Computed values

tetragonal Al3In (I4/mmm, no. 139), +2% (001) biaxial strain; DFT-PBEsol (remark: doubtful: the k-mesh, or the interpolation on it, may be too coarse); volume: 18.9 Å³/atom